DFT results

## Na8AmSi6O18 in R-3m
r2SCAN results
electron eff. mass (ab plane): 16 m_0

## C4H2BrIN2 in Pnma
r²SCAN+rVV10 results
electron effective mass m_e* along the b direction: 2.1 m_0
m_e* along a: 2.2 m_0
electron effective mass along [001]: 38 m_0

## Bi4Se3S3 in Pmc21
r²SCAN+rVV10 results
electron effective mass along [001]: 0.42 m_0
m_e* along a: 0.45 m_0
electron effective mass m_e* along the b direction: 1.3 m_0

## PrBr2Cl in P21/m
r²SCAN+rVV10 results
electron effective mass m_e* along the b direction: 1.1 m_0
electron effective mass along a direction 10° from [100]: 1.1 m_0
effective mass of electrons at an angle of 10° to the normal of the ab plane: 2.0 m_0

## Cs2AgMgF6 in P4/mmm
r2SCAN results
electron eff. mass (ab plane): 0.45 m_0

## Rb2GdYSe4 in P-3m1
r²SCAN+rVV10 results
electron eff. mass (ab plane): 0.59 m_0
electron effective mass along [001]: 0.86 m_0

## Ho2Be2GeO7 melilite
r2SCAN results
electron eff. mass (ab plane): 0.46 m_0
electron effective mass along [001]: 0.59 m_0

## Na3Ce2ScS6 in C2/m
r2SCAN results
electron effective mass m_e* at 4° to [101]: 0.96 m_0
electron effective mass m_e* along the b direction: 1.0 m_0
electron effective mass m_e* at 4° to [10−1]: 1.3 m_0